First-principles data

r2SCAN on HSE06 geometries predicts that Al on Ti's site next to a vacancy of O in rutile TiO2 (P42/mnm) (charge 0, spin 1/2, about C1 symmetry, nucleus: Ti with 6 O at 1.86 to 2.04 Å, 2.8 Å from the atom with the most spin) (remark: hardly checked against measurements for such a metal; much of the isotropic part may be the PAW potential's error; the orbital term is left out, and may be large; in a test radical the isotropic part was over 25% off the all-electron value) has a ⁴⁷Ti isotropic hyperfine coupling constant of 3.18 MHz. r2SCAN on HSE06 geometries predicts that a vacancy–vacancy defect pair (VSr–VO) in tetragonal SrTiO₃ (I4/mcm, No. 140) (charge +1, spin 1/2, on the O site with 4 Sr and 2 Ti at a mean 2.49 Å, about C1 symmetry, nucleus: Ti with 5 O at 1.76 to 1.93 Å, 1.93 Å from the atom with the most spin) (remark: this charge is never the stable one; some of the distortion may be the host's own; in a test radical the isotropic part was over 25% off the all-electron value) has a ⁴⁷Ti isotropic hyperfine coupling constant of 7.07 MHz and an anisotropic HFCC b(⁴⁷Ti) in A∥ = A_iso + 2b of -0.05 MHz.